Calculated properties

According to r2SCAN+rVV10, Dy21Cs6S34Cl (space group #12) has a field gradient Vzz (Cl) of 0.04 ×10²¹ V/m², a field gradient's asymmetry (Cl) of 0.38, a quadrupole coupling size (Cl) of 0.079 MHz and a highest NQR line (Cl) of 0.040 MHz.

At the r2SCAN+U shifted to the HSE06 gap level, CrScK2O4 (space group #10) shows a refractive index at long wavelengths of 1.89, an electronic permittivity of 3.59, a refractive index at 589 nm of 1.93, a birefringence at long wavelengths of 0.101, a birefringence at 589 nm of 0.112 and a Abbe number of 38.